DFT results

Within ωB97X-D3(BJ), the gas-phase reaction Si(CH3)2(N(CH3)2)2 + HOSiH2OSiH2OH → Si(CH3)2(N(CH3)2)(OSiH2OSiH2OH) + HN(CH3)2 (second reactant: a molecular model of a pair of neighbouring silanols; surface modeled: silica) is found to have a length of the first reactant's silicon–nitrogen bond undergoing reaction of 1.73 angstrom, a BO_Mayer(Si–N) of the reacting bond in reactant 1 of 1.09, a Si partial charge in the first reactant (Hirshfeld scheme) of 0.43 e, a H-O distance (shorter reacting bond in the second reactant) of 0.96 Å, a H-O Mayer bond order (shorter reacting bond in the second reactant) of 0.94 and a H-O distance (longer reacting bond in the second reactant) of 0.97 Å.

Within ωB97M-V/SMD//B3LYP-D4, the aqueous cleavage of the Zn-O bond of Zn(OH)(H2O)2-OIn(OH)2(H2O) (a cluster model of an oxide of In, Ga, Zn or Sn, such as IGZO or ITO) by HF with H3O⁺ (microsolvated by 3 additional H2O, c(preassociated etchant) = 1 mol/L, entering ligand first adds to the metal center) (remark: this method missed its lab check; includes the metal's uptake of water; the metal may hold too few waters; forms with a further bridge, which can be much lower, were left out) is found to have a complexation free energy at 25 °C (reactant complex minus separated reactants) of -91.2 kJ/mol, a G(TS1) − G(separated reactants) for Zn–F formation at 25 °C of -76.3 kJ/mol, a Gibbs free energy of the intermediate (bond intact, new non-water ligand on the metal) relative to the separated reactants at 25 °C of -103.9 kJ/mol, a ΔG‡(TS2) with respect to the separated reactants for Zn–O bond scission at 25 °C of -64.2 kJ/mol and a Gibbs free energy of the product complex relative to the separated reactants at 25 °C of -75.0 kJ/mol.

Within ωB97M-V//PBE0-D3(BJ), the gas-phase reaction CH3NNH → CH3 + NHN is found to have a reaction enthalpy at 298 K of 218.4 kJ/mol.

Within rev-vdW-DF2, atomic boron overlayer on the cobalt (0001) surface (slab cell with a surface area of 0.85 nm²) (remark: not checked against measurements; may be far too high, as forms that rebuild the surface were set aside) is found to have a ΔE_f per adsorbate at 9.4 nm^-2 vs. BH3(g) and H2(g), mean of -1.13 eV.

Within LAK + Landauer transport, Mg at the Σ11 (113)[1-10] STGB in fcc Ir (on Ir sites, solute coverage 8.16 atoms/nm²) (remark: the same calculation in r2SCAN missed its lab check on pure metals' clean boundaries; may not be converged) is found to have an impurity-induced excess boundary resistance (resistance × area) of 0.679 fΩ m², an area-specific resistance of 0.977 fΩ m², a mean electron reflectance of 66.2 % and a Landauer G/A of 0.6776 ×10¹⁵ S/m².

The reaction O-H* + SiMe2(C2H4CF3)(NMe2) → O-SiMe2(C2H4CF3)* + HNMe2 (SiMe2(C2H4CF3)(NMe2) = (dimethylamino)dimethyl(3,3,3-trifluoropropyl)silane) on a-Al2O3 (7.2 OH/nm²) (10 Pa gas pressure, 1.11 nm² cell) was studied in transition-state theory on r2SCAN+rVV10 (remark: this method missed its lab check on sticking probabilities; a higher saddle may lie on the way; one patch of a glass that a learned potential made; the saddle covers only part of the step; the slab has a lower form), where its Arrhenius E_a of the reaction from the adsorbed state at 250 °C equals 0.80 eV, its lg(A/s⁻¹) for the forward reaction of the adsorbed reactant, T = 250 °C equals 11.5, its log10[k(250 °C)/s⁻¹] for the adsorbed precursor state reacting equals 3.7, its log10 of the rate constant of the reverse reaction in s⁻¹ at 250 °C equals 12.4 and its log10 of the reaction probability at 250 °C equals -4.8.

polar orthorhombic (Pca21) ZrO2 with Ge on 6.25% of the cation sites (biaxially strained (-2%) (001) film, single Zr30Ge2O64 SQS, coherent polarization reversal by exchange of the polar and nonpolar spacer layers) was studied in LDA (remark: not checked against measurements), where its activation barrier for ferroelectric switching equals 17.2 meV per formula unit, its E_reversed − E_initial (dopants fixed in place) equals 0.0 meV per formula unit and its P_sp (half the switching charge along c) equals 53.6 μC cm⁻².

The Zr_Hf-V_O complex in baddeleyite-type hafnium(IV) oxide (O site type: 4 × Hf at mean 2.20 Å, spin polarization 0 μB at q = 0 and 1 μB at q = -1) was studied in DD-r2SCAN, where its total mass-weighted distortion ΔQ (0/-1) equals 2.01 amu^½ Å and its max. atomic displacement, 0/-1 equals 0.13 angstrom.

monoclinic (P21/c) Hf0.5Zr0.5O2 (clamped to the polar phase's (111) plane at +1% biaxial strain, in its own lowest orientation, one quasi-random Hf16Zr16O64 cell) was studied in PBEsol (remark: not checked against measurements), where its energy relative to the polar orthorhombic Pca2_1 film equals 15.8 meV per formula unit.

a reconstructed, initially clean β-Si3N4(0001) slab with 3 F substituted for each of 1.3 N atoms per nm² (1.50 nm² slab cell) was studied in HSE06//r2SCAN+rVV10 (remark: a rebuilt layer, which a real surface needn't reach), where its vacuum potential energy step change from the unmodified surface, relative to the deep-slab potential equals 0.56 eV.

A C atom (bonded to 3 H and C) of intact adsorbed acetic acid on bare Si(100), with buckled dimers (p(2×2)) (coverage 0.85 per nm²) was studied in r2SCAN ΔSCF on r2SCAN+rVV10 geometries (remark: not checked against measurements), where its C 1s core-level shift with respect to C bound to 3 H and another C in gaseous AcOH equals -2.13 eV, its initial-state C 1s binding energy shift with respect to C bound to 3 H and another C in gaseous AcOH equals -0.15 eV and its C 1s BE shift due to final-state effects (ref. C bound to 3 H and C in AcOH vapour) equals -1.98 eV.

the reaction Ta((CH3)3CN)(N(CH3)2)2* → Ta((CH3)3CN)(N(CH3)2)* + N(CH3)2* on Si-terminated TaSi2(10-12) was studied in harmonic transition-state theory on optB88-vdW//rev-vdW-DF2 (remark: the same calculation in rev-vdW-DF2 missed its lab check on barriers; the barrier may be too low, as DFT didn't follow the whole path), where its decadic logarithm of the forward rate coefficient in s⁻¹ at 200 °C equals 12.4, its decadic logarithm of the forward rate coefficient in s⁻¹ at 300 °C equals 12.4, its decadic logarithm of the forward rate coefficient in s⁻¹ at 400 °C equals 12.5 and its log10 of the site-normalized backward rate constant in s⁻¹ at unit coverages, 300 °C equals 6.6.

the gas-phase protolysis TiBr4 + CH3OH → Ti(CH3O)Br3 + HBr was studied in r2SCAN-D4//ωB97X-D3(BJ) (remark: the same calculation in ωB97M-V missed its lab check on activation energies), where its ΔH‡ (298 K, singlet path, vs. separated reactants) equals 10.6 kJ/mol.

Within harmonic transition-state theory on rev-vdW-DF2, the elementary step SiF* → F* + Si* on the Si-terminated NbSi2(10-12) slab (remark: this method missed its lab check on barriers; the surface itself rearranges) is found to have a decadic logarithm of the forward rate coefficient in s⁻¹ at 200 °C of -0.6, a decadic logarithm of the forward rate coefficient in s⁻¹ at 300 °C of 1.8, a decadic logarithm of the forward rate coefficient in s⁻¹ at 400 °C of 3.4 and a log10 of the site-normalized backward rate constant in s⁻¹ at unit coverages, 300 °C of 4.7.

Within r2SCAN+rVV10, monoclinic (P21/c) ZrO2 with Ca on 6.25% of the cation sites and compensating vacancies on 3.12% of the O sites (clamped to the polar phase's (001) plane at -2% biaxial strain, in its own lowest orientation, one quasi-random Zr30Ca2O62 cell) (remark: the monoclinic phase is strongly distorted) is found to have a density (ρ) of 5.747 g/cm^3 and an effective frequency of the polar phonons of 351 1/cm.

Within RPBE on rescaled r2SCAN geometries, interstitial C paired with Al substituting for Rh in elemental rhodium (Fm-3m) (108-atom host supercell) (remark: not checked against measurements) is found to have a binding energy (most stable structure identified, positive for attraction and negative for repulsion) of 0.113 eV.

Within PBEsol + transition-state theory with r2SCAN vibrations, the Ru vacancy on Al-terminated CsCl-type RuAl(100) (ideal cut, lowest-energy termination) (remark: the same calculation in r2SCAN missed its lab check on pure metals' adatoms; uses lower magnetic states in which it wasn't relaxed) is found to have a base-10 logarithm of the defect diffusion coefficient (cm²/s) at 300 °C of -24.2, a common logarithm of the surface mass-transport product δD (cm³/s) in stoichiometric material at 100 °C of -62.9, a common logarithm of the surface mass-transport product δD (cm³/s) in stoichiometric material at 300 °C of -43.7 and a common logarithm of the surface mass-transport product δD (cm³/s) in stoichiometric material at 400 °C of -38.4.

Within ωB97M-V/SMD//B3LYP-D4, Si(OSiH3)3–CH3 + HF·H3O⁺ (aqueous Si–C cleavage, low-k OSG cluster model) (3 extra explicit H2O, [preassociated etchant] = 1 M, associative mechanism) (remark: this method missed its lab check) is found to have an electronic energy of the pre-reaction complex with respect to the separated reactants of -31.0 kJ/mol, a relative electronic energy of TS1 (Si–F formation and H transfer, separated reactants set to zero) of 8.9 kJ/mol, a ΔE_elec of the intermediate (adduct) vs. separated reactants of 5.6 kJ/mol, a relative electronic energy of transition state 2 (Si-C scission and H transfer, separated reactants as zero) of 103.3 kJ/mol and an electronic energy change from the isolated reactants to the product complex of -133.1 kJ/mol.

Within PBEsol on r2SCAN geometries, Ni_Cu at the (111) intrinsic stacking fault in copper (Fm-3m) (remark: not checked against measurements) is found to have a segregation energy at the site closest to the fault plane (negative = bound) of 0.027 eV and a segregation energy at the lowest-energy site near the fault (negative = bound) of -0.005 eV.

Within ωB97M-V without VV10//ωB97X-D3(BJ), gaseous Mo(NtBu)2(OH) (name: bis(tert-butylimido)(hydroxo)molybdenum) (remark: not checked against measurements) is found to have a static isotropic electronic polarizability α_iso of 25.2 Å^3.

ZrPdSb (Pnma) (r2SCAN-relaxed structure, b < a < c) was studied in HSE06, where its specific Sharvin conductance, (001) plane equals 0.247 ×10¹⁵ S/m², its specific Sharvin conductance, (100) plane equals 0.301 ×10¹⁵ S/m², its specific Sharvin conductance, (010) plane equals 0.228 ×10¹⁵ S/m², its specific Sharvin conductance, (110) plane equals 0.248 ×10¹⁵ S/m², its specific Sharvin conductance, (101) plane equals 0.301 ×10¹⁵ S/m² and its specific Sharvin conductance, (011) plane equals 0.233 ×10¹⁵ S/m².

interstitial O at the Σ = 51 asymmetric grain boundary (1 -4 0)/(-10 -2 7) (48.9°) in bcc-Mo (ML-potential energy ranking 49 of 121 (1 = lowest energy), solute loading 0.81 atoms per nm²) was studied in r2SCAN (remark: not checked against measurements), where its energy of segregation from the most favorable bulk Mo site (negative for exothermic segregation) equals -1.92 eV.

gaseous AlCl2(Me-amd) (name: dichloro(N,N'-dimethylacetamidinato)aluminium) was studied in ωB97M-V//ωB97X-D3(BJ) (remark: the ion is at best metastable), where its r_rms of the extra electron's orbital in the relaxed anion equals 2.0 angstrom.

the gas-phase reaction Sn(NiPr2)4 → SnH(NiPr2)3 + iPrN=CMe2 was studied in ωB97M-V//PBE0-D3(BJ) (remark: not checked against measurements), where its reaction enthalpy at 298 K equals 29.1 kJ/mol, its Gibbs free energy change of the reaction at 298 K and 1 bar equals -43 kJ/mol, its Gibbs free energy change of the reaction at 500 K and 1 bar equals -90 kJ/mol and its Gibbs free energy change of the reaction at 700 K and 1 bar equals -135 kJ/mol.

Within r2SCAN, a Ga atom (bonded to 4 O; 3.67 Å from the defect) at an O vacancy (charge 0; the missing O was bonded to 3 In and 1 Ga; nearest metals In at 1.5 Å, In at 2.1 Å, In at 2.4 Å, Ga at 2.8 Å and In at 3.7 Å) in amorphous InGaZnO4 (cooled at 270 K/ps) (remark: not checked against measurements; a learned potential made the glass; with the core hole its sign may differ) is found to have an initial-state Ga 1s core-level shift (CLS) from the mean Ga binding energy in the defect-free film of 0.07 eV and an initial-state ΔBE(Ga 1s) vs. the same atom without the defect of -0.06 eV.

the reaction of HCl with Si(OH)3(OHfF3) in water to give Si(OH)4 and HfF3Cl (undissociated species, c = 1 mol/L, pure H2O as implicit solvent only) was studied in LC-ωPBE-D3(BJ)/SMD//B3LYP-D4 (remark: checked against only a few measurements), where its free energy of reaction ΔG_r (T = 25 °C) equals -5.1 kJ/mol.

A free-standing 0.68 nm thick (110) film of MoSi2 (I4/mmm) (3 atomic layers, with 5.6 N atoms/nm² adsorbed in an ordered layer on the top face, 300 K, current along [1-1-1]) was studied in r2SCAN (remark: not checked against measurements), where its G_ball/W equals 3.80 G₀/nm, its G_ballistic/A equals 0.433 ×10¹⁵ S/m², its bulk-normalized ballistic conductance per area equals 3.20, its bulk-normalized conductivity (CRTA, same τ as bulk) equals 1.98 and its ballistic conductance normalised by that of the bare film for the same transport direction equals 0.764.

Within r2SCAN + SOC + Boltzmann transport with a constant relaxation time, Ta2Se8I (I422) (at the r2SCAN equilibrium geometry) (remark: the same calculation in r2SCAN missed its lab check on Hall coefficients for a constant mean free path; without dispersion, so weakly bound layers or chains may lie too far apart; the mean Hall coefficient's sign depends on the scattering that is assumed; may not be converged; so anisotropic that a polycrystal's value can lie far from the mean; numerically unsure, as it hardly conducts in one direction) is found to have a low-field ordinary Hall constant at 295 K for a field applied along the a direction (positive if hole-like) of 6.14 ×10⁻¹⁰ m³/C, an ordinary Hall coefficient R_0 in the low-field limit (T = 295 K, H ∥ c, negative for electrons) of -191 ×10⁻¹⁰ m³/C and an ordinary Hall coefficient R_0 in the weak-field limit at 295 K, averaged over directions (negative for electron-like carriers) of -59.6 ×10⁻¹⁰ m³/C.

A C atom (in C2H6N; bonded to 3 H and N; one of 2 alike) of the adsorbed product of the step Hf(NMe2)4 → Hf(NMe2)3* + NMe2* on uncovered (0001) face of ruthenium (at a coverage of 0.99/nm²) was studied in r2SCAN on r2SCAN+rVV10 geometries (remark: the product may have lower forms), where its C Bader charge (ground state) equals 0.31 e, its Bader charge of C with the core hole (hole charge included) equals -0.78 e, its adsorbate Bader electron gain in the core-hole state (overstates charge transfer) equals 0.62 and its spread of initial-state C 1s binding-energy shifts over like sites (maximum minus minimum) equals 0.28 eV.

A Zn atom (bonded to 4 O; 3.97 Å from the defect) at interstitial H (charge -1; as a hydroxyl; nearest metals Zn at 2.2 Å, In at 2.5 Å, In at 2.7 Å, Ga at 3.3 Å and Ga at 3.3 Å) in amorphous In-Ga-Zn oxide (In:Ga:Zn = 3:1:2) was studied in r2SCAN (remark: such values missed their lab check; a learned potential made the glass; the structure isn't a minimum in HSE06; it may ionize in a larger cell; metals trap two of the electrons, and in HSE06 such forms are almost never as stable as charge +1; includes a lasting rearrangement of the glass), where its ⁶⁷Zn NQCC (C_Q) equals 22.8 MHz and its electric field gradient asymmetry parameter equals 0.40.

Within scalar-relativistic LDA, the Nb–Rh pair (neutral atoms, isolated) (energies in the center-of-mass system, collision at zero impact parameter, lowest state found) (remark: not checked against measurements) is found to have a classical turning point at 1000 eV of 0.678 angstrom and a classical turning point at 3000 eV of 0.4804 angstrom.

an isolated slab with 6 metal-atom layers built from bulk P21/c ZrO2 in the (010) orientation (double-sided HCl adsorption, 1 per side per 27 Å² cell) was studied in r2SCAN+rVV10 (remark: not checked against measurements; sensitive to the arrangement of H; the k-mesh can miss a band edge), where its VBM depth below the mean vacuum level of the two faces equals 8.01 eV, its χ (mean of both faces) equals 4.08 eV and its calculated E_gap (counting any surface states) equals 3.93 eV.